LC-ωPBE-D3(BJ)/SMD//B3LYP-D4 gives Ge–Si bond oxidation by aqueous H2O2/NH3 in the Ge(SiH3)2(OH)-SiH3 cluster model of SiGe (3 more explicit waters, c(etchant) = 1 mol/L, etchant preassembled, oxidation in multiple steps) (remark: this method missed its lab check) a Gibbs energy change ΔG for forming the prereaction complex from the separated reactants at 25 °C of 15.0 kJ mol⁻¹, a Gibbs energy of activation for TS1 measured from the separated reactants (Si-O formation and H transfer, 25 °C) of 49.8 kJ mol⁻¹, a Gibbs energy of the uncleaved intermediate referenced to infinitely separated reactants at 25 °C of 45.3 kJ mol⁻¹, a Gibbs energy of the second transition state relative to the separated reactants (Ge-O forms, Ge-Si breaks and O-O breaks, 25 °C) of 80.2 kJ/mol and a Gibbs free energy change from the separated reactants to the product complex at 25 °C of -409.5 kJ mol⁻¹.

HSE06 on r2SCAN geometries predicts that an O atom (bonded to 2 In and 1 Ga; 2.90 Å from the defect) at interstitial H (charge +1; as a hydroxyl; nearest metals Ga at 2.3 Å, In at 2.6 Å, In at 2.7 Å, In at 2.9 Å and In at 2.9 Å) in amorphous InGaZnO_x (In/Ga/Zn molar ratio 2/3/1) (remark: such values missed their lab check; a learned potential made the glass) has an electric quadrupole coupling constant C_Q of the O-17 nucleus of 5.32 MHz.

HSE06 ΔSCF on r2SCAN+rVV10 geometries predicts that a C atom (bonded to H, O and 2 C) of intact adsorbed AlMe2(OiPr) on clean (10-10)-oriented GaN surface (surface coverage 1.01 nm⁻²) (remark: its lab check passed, but had no case like this; at best metastable, as a reacted form is lower) has a C 1s BE (vs. E_vac of the adsorbate-free surface, one-point calibration to experiment) of 291.39 eV.

DFT (r2SCAN) gives Ag interstitial in a-Ru72B28 (seeded in the largest open-volume sites and relaxed, site-averaged) (remark: this method missed its lab check; a learned potential made the glass; single hops understate the barrier to diffusion) a minimum single-hop barrier of 2.12 eV.

harmonic transition-state theory on r2SCAN+rVV10//rev-vdW-DF2 gives the reaction O2* → 2 O* on Ru(10-15) precovered with 0.6 cymene per nm² (1.69 nm² cell, cymene: p-cymene) (remark: the same calculation in rev-vdW-DF2 missed its lab check on clean surfaces' barriers; the search may have missed a lower arrangement of the layer) a log10 of the site-normalized backward rate constant in s⁻¹ at unit coverages, 300 °C of -20.5.

r2SCAN on HSE06 geometries predicts that a complex of F on the O site and F on the O site (F_O–F_O) in rutile titanium(IV) oxide (defect charge +1, electron spin 1/2, point symmetry ~C1) (remark: this charge is never the stable one) has a total spin population on the F atoms of 0.00 electrons, a total spin population on the O atoms of 0.01 electrons and a total spin population on the Ti atoms of 0.99 electrons.

HSE06 on r2SCAN geometries predicts that an O atom (bonded to 3 In at 2.03 to 2.13 Å) in amorphous InGaZnO_x (In/Ga/Zn molar ratio 3/1/1) (defect-free quenched configuration #7) (remark: such values missed their lab check; a learned potential made the glass) has an electric quadrupole coupling constant C_Q of the O-17 nucleus of 4.96 MHz.

HSE06 on r2SCAN geometries gives a Zn atom (bonded to 4 O; 2.32 Å from the defect) at interstitial H (charge +1; as a hydroxyl; nearest metals Zn at 2.3 Å, Zn at 2.5 Å, Zn at 2.5 Å, In at 2.6 Å and Zn at 2.7 Å) in amorphous In-Zn-O with In:Zn = 1:2 (remark: such values missed their lab check; a learned potential made the glass) a zinc-67 quadrupolar coupling C_Q of -15.0 MHz.

HISS gives a germanium vacancy close to the interface between SiO2 and Si0.75Ge0.25(110) strained to the Si lattice constant (8.7 Å deep in Si0.75Ge0.25 from interface 1, site coordinated by 2 Ge and 2 Si) (remark: one site in one model; the same calculation in HSE06 missed its lab check) an effective correlation energy U_eff at charge state +1 of 0.25 eV, an effective correlation energy U_eff at charge state 0 of 0.59 eV, an effective correlation energy U_eff at charge state -1 of 0.53 eV and an effective correlation energy U_eff at charge state -2 of 0.27 eV.

harmonic transition-state theory on RPBE//rev-vdW-DF2 gives the reaction SiI* + H* → HI* + Si* on Si-terminated NiSi2(111) precovered with 15.6 Si per nm² (1.15 nm² cell) (remark: the surface itself rearranges; no saddle, and the path may rise further) a log10 of the forward rate constant in site⁻¹ s⁻¹ at 200 °C and unit coverages of -3.0, a log10 of the forward rate constant in site⁻¹ s⁻¹ at 300 °C and unit coverages of -0.2 and a log10 of the forward rate constant in site⁻¹ s⁻¹ at 400 °C and unit coverages of 1.8.

r2SCAN+rVV10 predicts that a C atom (bonded to 3 H and Al; one of 2 alike) of intact adsorbed AlHMe2 on Cl/Si(100)-(2×1) (1 ML, one Cl per dimer atom) (surface coverage 0.85 nm⁻²) (remark: at best metastable, as a reacted form is lower) has a smallest bonded C–H distance of 1.09 angstrom, a longest C–H bond length of 1.10 angstrom, a length of the C–Al bond of 1.95 angstrom and a vertical distance above the highest heavy atom of the adsorbate-free surface of 2.1 angstrom.

hybrid DFT (HSE06) gives a complex of Ti on the Hf site and Mg on the Hf site (Ti_Hf–Mg_Hf) in orthorhombic HfO2 (hafnium(IV) oxide) (Pca21, orthorhombic) (charge -1, spin 1/2, about C1 symmetry, nucleus: O with 3 Hf at 2.05 to 2.15 Å, 2.76 Å from the atom with the most spin) (remark: this charge is never the stable one; the electron may be partly the host's own) a ¹⁷O A-tensor eigenvalue of smallest magnitude of -0.88 MHz, an intermediate-magnitude principal value of the ¹⁷O hyperfine tensor of -0.97 MHz, a ¹⁷O principal hyperfine coupling constant (largest in magnitude) of -13.6 MHz and a core-polarisation term of the isotropic ¹⁷O HFCC of 3.28 MHz.

r2SCAN ΔSCF predicts that an O atom (neighbours Ga at 1.88 Å (which has 5 O), Zn at 1.95 Å (4 O), Zn at 2.00 Å (4 O), In at 2.42 Å (6 O)) in amorphous InGaZnO_x (In/Ga/Zn molar ratio 1/4/1) (defect-free quenched configuration #3) (remark: not checked against measurements; a learned potential made the glass) has an O 1s XPS binding energy shift vs. the mean over O atoms in the defect-free film of -0.52 eV.

harmonic transition-state theory on optB88-vdW//rev-vdW-DF2 predicts that scission of surface-bound HCOOH into surface-bound HCO and OH on Rh(111) predosed with F to 9.9 atoms/nm² (periodic surface cell of 1.01 square nanometres) (remark: the same calculation in rev-vdW-DF2 missed its lab check on clean surfaces' barriers; the layer rearranges into a higher form than its reference, and a lower one may exist) has a log10 of the forward rate coefficient in s⁻¹ at 200 °C of -7.3, a log10 of the forward rate coefficient in s⁻¹ at 300 °C of -3.7, a log10 of the forward rate coefficient in s⁻¹ at 400 °C of -1.2, a log10 of the site-normalized backward rate constant in s⁻¹ at unit coverages, 300 °C of 6.3 and a log10 of the reactive sticking probability at 300 °C, assuming no blocking by the layer of -8.2.

DFT (r2SCAN) predicts that Ge on the Ir site (Ge_Ir) in cubic IrAl (Pm-3m, cubic) has a QTAIM atomic charge q(Ge) of -0.84 e, a μ(Ge) of 0 μB, a relaxation volume ΔV_rel of 4.9 Å³, a d_min(Ge-Al) of 2.62 angstrom and a d_min(Ge-Ir) of 3.00 angstrom.

ωB97X-D3(BJ) predicts that gaseous FeCpEt(CO)2⁺ (doublet, cation of: dicarbonyl(cyclopentadienyl)(ethyl)iron) has a zero-point energy correction of 4.604 eV.

DD-PBE0 on HSE06 geometries predicts that Au on the Zr site (Au_Zr) in monoclinic zirconium(IV) oxide (charge 0, spin 1/2, about C1 symmetry, nucleus: O with 2 Zr at 2.08 to 2.12 Å and 1 O at 2.38 Å, with the most spin) (remark: this charge is never the stable one) has a ¹⁷O isotropic hyperfine coupling constant of -40.4 MHz, a ¹⁷O anisotropic HFCC A_aniso (A∥ = A_iso + 2A_aniso) of -117 MHz, a nuclear quadrupole coupling constant of ¹⁷O of -13.1 MHz and a spin density integrated over the atom's Voronoi cell of 0.774 electrons.

optB88-vdW//rev-vdW-DF2 gives the reaction HCOOH* → COOH* + H* on Mo(321) precovered with 3.0 (CH3)3CN per nm² (1.67 nm² cell) (remark: the same calculation in rev-vdW-DF2 missed its lab check on clean surfaces' barriers; the layer has a lower arrangement that the search missed; counts from the reactant's rearranged layer; the search may have missed a lower arrangement of the layer; the clean surface's cell may differ in width) a change in transition-state energy from the clean surface, with both energies relative to the gas of 0.19 eV.

DFT (PBEsol) predicts that randomly distributed Mg_Cu substitutional defects in cubic Cu (copper) (Fm-3m, cubic) (12.0 defects per 100 lattice sites) has an RMS atomic displacement from lattice sites of 0.10 angstrom and a largest principal strain against the perfect crystal at equal volume, in any cell, uncertain by up to 2 points of 0.4 %.

DFT (r2SCAN) predicts that a free-standing 1.85 nm thick (111) film of TiAl (P4/mmm) (indices of the four-atom cell, 8 atomic layers, 300 K, current along [1-10]) (remark: not checked against measurements; a lower magnetic state may have been missed; magnetic here, unlike the bulk, perhaps spuriously; functionals differ widely on its moments) has a ballistic conductance per unit width at E − E_F = -0.2 eV of 12.1 G₀/nm, a ballistic conductance per unit width at E − E_F = -0.1 eV of 10.7 G₀/nm, a ballistic conductance per unit width at E − E_F = +0.1 eV of 9.73 G₀/nm and a ballistic conductance per unit width at E − E_F = +0.2 eV of 10.3 G₀/nm.

B2GP-PLYP-D3(BJ)//ωB97X-D3(BJ) predicts that the gas-phase dissociation Sc(OEt)3 → Sc(OEt)2 + OEt (remark: not checked against measurements; a structure keeps a stray imaginary mode) has a bond dissociation energy (BDE) at 0 K of 4.93 eV.

ωB97M-V//ωB97X-D3(BJ) predicts that the gas-phase dissociation LaCp2H⁻ → LaCp2 + H⁻ (remark: not checked against measurements) has a dissociation energy D_0 of 2.64 eV.

ωB97M-V//r2SCAN+rVV10 predicts that the reaction Zn(CH3)2(g) → ZnCH3* + CH3* (dissociative adsorption; ZnCH3 goes to the Sb atom and CH3 to the Ga atom) at two bonded surface atoms (bare Ga and bare Sb) on clean GaSb(110) (1.58 nm² cell) (remark: r2SCAN+rVV10 missed its lab check on barriers) has an E_a from the adsorbed state of 0.37 eV, a relative energy of the transition state (zero = separated reactants) of -0.40 eV, a reverse activation energy of 0.90 eV and an energetic span of the reaction path (largest rise from any state to a later one) of 0.37 eV.

transition-state theory on RPBE with r2SCAN+rVV10's prefactor predicts that a single W adatom at an A step (with a square microfacet) of Ir(111) (remark: the same calculation in r2SCAN+rVV10 missed its lab check on barriers) has a hopping rate per path for step descent at 25 °C of 8.8e-07 s⁻¹, a hopping rate per path for step descent at 100 °C of 0.0047 s⁻¹, a hopping rate per path for step descent at 250 °C of 83 s⁻¹ and a hopping rate per path for step descent at 400 °C of 19000 s⁻¹.

ωB97M-V//ωB97X-D3(BJ) gives the gas-phase DEA reaction SeH(NiPr2) + e⁻ → Se(NiPr2)⁻ + H (remark: not checked against measurements) a thermochemical reaction threshold ΔE(0 K) of 1.29 eV.

DFT (r2SCAN) gives an O atom (bonded to 2 Ga and 2 Zn; 3.15 Å from the defect) at interstitial H (charge -1; as H on metal; nearest metals Zn at 1.8 Å, Ga at 1.8 Å, Zn at 2.2 Å, Zn at 2.5 Å and Zn at 2.7 Å) in amorphous InGaZnO_x (In/Ga/Zn molar ratio 1/1/4) (remark: such values missed their lab check; a learned potential made the glass; usually not the lowest form at this charge) an electric quadrupole coupling constant C_Q of the O-17 nucleus of 1.04 MHz and an EFG asymmetry parameter η of 0.41.

CCSD(T)//ωB97X-D3(BJ) gives the gas-phase DEA reaction Ta(SiH3)Cl4 + e⁻ → Ta(SiH3)Cl3⁻ + Cl (remark: not checked against measurements) a thermochemical reaction threshold ΔE(0 K) of 1.81 eV.

ωB97M-V/SMD//B3LYP-D4 gives the aqueous cleavage of the Si-N bond of SiF3-NHSiH3 (a cluster model of silicon nitride) by water (helped by H2SO4) (3 further explicit waters, etchant at 1 mol/L, its parts already together, associative path) (remark: this method missed its lab check) a G_rel of TS4 (Si-O scission, H transfer, T = 25 °C, isolated reactants as zero) of 9.2 kJ mol⁻¹ and a ΔG for forming the fourth intermediate, an adduct, from the isolated reactants at 25 °C of -15.6 kJ mol⁻¹.

binary-encounter-Bethe (BEB) theory on G0W0 levels//ωB97X-D3(BJ) gives gaseous GaCl3(SMe2) (name: trichloro(dimethyl sulfide)gallium) (remark: not checked against measurements) a k_iz (Maxwellian, T_e = 2 eV) of 4.4e-16 m³/s, a k_iz (Maxwellian, T_e = 3 eV) of 4.2e-15 m³/s, a k_iz (Maxwellian, T_e = 5 eV) of 3e-14 m³/s and a k_iz (Maxwellian, T_e = 10 eV) of 1.6e-13 m³/s.

G0W0@ωB97X-D3(BJ)//ωB97X-D3(BJ) gives gaseous Ta(NtBu) (name: (tert-butylimido)tantalum) (remark: not checked against measurements) a binding energy of occupied level 1 counted down from the HOMO, degenerate levels counted once of 6.8 eV, a binding energy of occupied level 2 counted down from the HOMO, degenerate levels counted once of 6.9 eV, a binding energy of occupied level 3 counted down from the HOMO, degenerate levels counted once of 7.4 eV, a binding energy of occupied level 4 counted down from the HOMO, degenerate levels counted once of 9.6 eV, a binding energy of occupied level 5 counted down from the HOMO, degenerate levels counted once of 12.2 eV and a binding energy of occupied level 6 counted down from the HOMO, degenerate levels counted once of 12.5 eV.

PBE0-D3(BJ)/SMD//B3LYP-D4 predicts that aqueous-phase Sn–O bond cleavage of Sn(OH)3–OIn(OH)2(H2O) by the OH⁻ anion (IGZO/ITO-type cluster model of an oxide of In, Ga, Zn or Sn) (with 3 extra water molecules treated explicitly, 1 mol L⁻¹ etchant, via hydrolysis) (remark: this method missed its lab check; the change with temperature is unreliable; the metal has fewer neighbors than in many solids, so may react far more easily than its film; the metal may hold too few waters; ωB97M-V's barriers on metals are below measured ones; forms with a further bridge, which can be much lower, were left out) has a per-bond log10 TST rate (rate in s⁻¹) for 1 M etchant at T = 80 °C of 6.6.

DFT (r2SCAN) predicts that interstitial H near the interface of nitrided SiO2 on 4H-SiC(11-20) (2.1 Å into the amorphous SiO2 from interface 1, bonded to 1 N at charge +1, bonded to 1 Si at charge -1, Fermi level at the VBM of 4H-SiC, against H2 molecules) (remark: one site in one model; its rebonding leaves an atom further out short of a bond; not checked against measurements) has an E_f (q = 0) of 1.96 eV.